DFT results

| crystal | space group | system | functional | surface energy γ [J m⁻²] |
|---|---|---|---|---|
| TaGa$_2$Al | I4/mmm | (100) facet, film thickness 3.8 Å | DFT-PBEsol | 1.89 |
| RbAlS$_2$ | Ama2 | (110) facet, film thickness 13.1 Å | DFT-PBEsol | 0.58 |